PtCl₂(CO)₂ + CH₃SH → Pt(CH₃S)Cl(CO)₂ + HCl (gas-phase protonolysis) was studied in ωB97X-D3(BJ), where its length of the reacting Pt–Cl bond in the first reactant equals 2.28 Å, its BO_Mayer(Pt–Cl) of the reacting bond in reactant 1 equals 0.81, its first reactant's Hirshfeld charge on platinum equals 0.33 e, its separation between the H and S atoms of the second reactant's reacting bond equals 1.34 Å and its Mayer's bond order for the reacting hydrogen-sulfur bond in the second-listed reactant equals 0.98.